Calculated properties

compound & symmetry & case & functional & remark & result \\
\hline
alpha-quartz SiO2 & P3221 & Ga on Si's site next to interstitial Na, charge +1, spin 1/2, about C1 symmetry, nucleus: O with 1 Si at 1.60 Å and 1 Ga at 1.78 Å, 2.73 Å from the atom with the most spin & PBEsol on HSE06 geometries & HSE06, which gave the structure, may spread the hole too far & isotropic ¹⁷O hyperfine coupling a -3.70 MHz; axial ¹⁷O hyperfine coupling b (A∥ = a + 2b) -23.0 MHz; quadrupole coupling eQVzz/h of ¹⁷O -4.16 MHz; net spin on the atom (in its Voronoi cell) 0.146 electrons \\
fluorinated bixbyite In2O3(111) with 3.4 F/nm² & - & ligand transfer F* + AlH(CH3)2 → H* + AlF(CH3)2, which hands H to a top In atom (originally bonded to 3 O and 3 F), 1.78 nm² cell & HSE06-D3(BJ)//r2SCAN+rVV10 & not checked against measurements; the reagent may bind far more strongly at the surface's O & adsorption energy before reaction (negative if bound) -2.57 eV \\
amorphous InGaZnO4 (cooled at 3 K/ps) & - & Zn atom (bonded to 5 O; 2.54 Å from the defect) at interstitial H (charge +1; as a hydroxyl; nearest metals Ga at 2.2 Å, Zn at 2.4 Å, Zn at 2.4 Å, Zn at 2.5 Å and In at 2.7 Å) & r2SCAN & not checked against measurements; a learned potential made the glass; without the cell's charged background, about 0.2 eV higher per unit of positive charge; with the core hole its sign may differ & initial-state Zn 1s binding-energy shift (relative to its element's mean in the defect-free film) -0.18 eV; initial-state Zn 1s binding-energy shift (relative to the same atom without the defect) 0.26 eV \\
CH2CCHCCH_ads → CH2CCHCC_ads + H_ads on aluminum-terminated NiAl(100) & - & - & optB88-vdW//rev-vdW-DF2 & not checked against measurements & reaction energy (each species adsorbed separately) 0.39 eV \\
TaC (tantalum carbide) & Fm-3m & phosphorus interstitial, P takes a site of C and pushes that atom out, under 1 bar of P2, if no compound forms & PBEsol on rescaled r2SCAN geometries & not checked against measurements; the small cell strains the interstitial, raising its energy & log10 of the solubility in P atoms per host atom (100 °C) -83.3; log10 of the solubility in P atoms per host atom (400 °C) -47.9; log10 of the solubility in P atoms per host atom (800 °C) -31.5 \\
reaction RhCl3* + Si* → RhCl2* + SiCl* on Rh(111) precovered with 9.9 Si per nm² & - & 1.01 nm² cell & harmonic transition-state theory on rev-vdW-DF2 & this method missed its lab check on clean surfaces' barriers; a bond is so stretched that an adsorbate may be little more than its pieces; it may split as it lands; may be too fast, as any rise to the separated fragments isn't counted & log10 of the forward rate constant in s⁻¹ (200 °C, per site at unit coverages) 6.6; log10 of the forward rate constant in s⁻¹ (300 °C, per site at unit coverages) 7.6; log10 of the forward rate constant in s⁻¹ (400 °C, per site at unit coverages) 8.3 \\
bare AlN(10-10) & - & Ga atom (bonded to 3 C, and to N of the surface) of intact adsorbed GaEt3, coverage 1.08 per nm² & PBEsol ΔSCF on r2SCAN+rVV10 geometries & not checked against measurements; at best metastable, as a reacted form is lower & core-level Ga 2p3/2 binding-energy shift (relative to Ga bonded to 3 C in gaseous GaEt3) -0.98 eV \\
aqueous oxidation of the Si-As bond of SiH2(OH)-AsH2 (a cluster model of arsenic-doped silicon) by H2O2 with HF & - & 3 further explicit waters, etchant at 1 mol/L, its parts already together, multistep oxidation & ωB97M-V/C-PCM//B3LYP-D4 & this method missed its lab check; no saddle was found, so a constrained structure stands in for it; in ωB97M-V/SMD it lies below a neighboring minimum, so is no barrier from that side & Gibbs energy of the first transition state relative to the separated reactants (Si-O forms and H transfer, 25 °C) 77.5 kJ/mol \\
Hg-doped InSb (F-43m, 4.5×10²⁰ cm⁻³, 3.12% of In sites substituted) & - & periodic array of neutral dopants, at the undoped r2SCAN+rVV10 lattice, no spin-orbit coupling & r2SCAN & the same calculation in HSE06 missed its lab check & theoretical change in the band gap on doping (between the host-like band edges) -0.051 eV \\
Nb2N (niobium nitride) & P-31m & solute Ga atoms, rich limits set by the pure elements or spontaneous vacancies, ignoring other compounds & optB86b-vdW on r2SCAN geometries & not checked against measurements & equilibrium activation energy of diffusion as an interstitial, from its most stable site (Nb-rich) 3.68 eV; equilibrium activation energy of diffusion as an interstitial, from its most stable site (N-rich) 5.26 eV \\
HfZrO4 (hafnium zirconium oxide) & Pc & carbon–scandium defect pair (C_{O}–Sc_{Hf}), polar orthorhombic phase, Hf and Zr in alternate (001) planes, charge +1, on the O site with 2 Hf at 2.04 to 2.13 Å and 1 Zr at 2.17 Å & r2SCAN & such values missed their lab check, which had only other elements; the ground state's spin is unsure & initial-state Hf 4f binding-energy shift from the perfect crystal (one atom 2.8 Å from the defect's centre) 0.28 eV; initial-state Zr 3d binding-energy shift from the perfect crystal (one atom 3.2 Å from the defect's centre) -0.47 eV; initial-state Zr 3d binding-energy shift from the perfect crystal (one atom 3.3 Å from the defect's centre) 0.23 eV; initial-state Zr 3d binding-energy shift from the perfect crystal (one atom 3.9 Å from the defect's centre) 0.31 eV; initial-state Zr 3d binding-energy shift from the perfect crystal (one atom 5.4 Å from the defect's centre) 0.34 eV \\
amorphous In-Ga oxide (In:Ga = 1:2) & - & O atom (of a hydroxyl; neighbours Ga at 1.96 Å (which has 5 O), In at 2.17 Å (4 O); H at 0.978 Å; 0.98 Å from the defect) at interstitial H (charge -1; as a hydroxyl; nearest metals Ga at 2.4 Å, In at 2.8 Å, Ga at 2.9 Å, Ga at 3.1 Å and Ga at 3.4 Å) & r2SCAN & not checked against measurements; a learned potential made the glass; metals trap two of the electrons, and in HSE06 such forms are almost never as stable as charge +1; without the cell's charged background, about 0.2 eV higher per unit of positive charge; with the core hole its sign may differ & initial-state O 1s binding-energy shift (relative to its element's mean in the defect-free film) 0.33 eV; initial-state O 1s binding-energy shift (relative to the same atom without the defect) 0.46 eV \\
V_O + 2 H near the a-ZrO2/a-Al2O3 interface & - & 0.1 Å into the amorphous Al2O3 from interface 1 & TASK & one site in one model; shallow levels aren't counted; the passivant doesn't stay bonded at the defect; includes a wider rearrangement of the stack & stable charge with the Fermi level at the VBM of amorphous ZrO2 4 e; stable charge with the Fermi level at the CBM of amorphous ZrO2 -1 e \\
O vacancy with added H near the Si4O5N2/Si(001) interface & - & 0.6 Å into the Si from interface 2 & r2SCAN & one site in one model; a nearby site is lower; a lower state of another sort isn't counted; not checked against measurements & passivation reaction energy (negative if exothermic) exchanging atoms with H2 molecules (Fermi level at mid-gap of Si) 0.42 eV \\
bare Ru(0001) & - & band of the symmetric Ru-O stretch of O bonded to C and two Ru (mixed with the skeletal bend at Ru bonded to O and 9 Ru; one mode per cell) at the reacting site after the step OMe* → H2C=O* + H* (earlier: OMe is adsorbed alone), 1.0 nm² cell & rev-vdW-DF2 & the product may have lower forms & mean length of the stretching bonds 2.138 Å \\
zinc blende AlAs & F-43m & oxygen substituting for arsenic, charge -1, Cs symmetry, atom: the defect's O, with 3 Al as neighbours & r2SCAN & - & single-atom (Einstein) wavenumber (stiffest axis, with all other atoms held) 524 cm-1; single-atom (Einstein) wavenumber (middle axis, with all other atoms held) 379 cm-1; single-atom (Einstein) wavenumber (softest axis, with all other atoms held) 272 cm-1 \\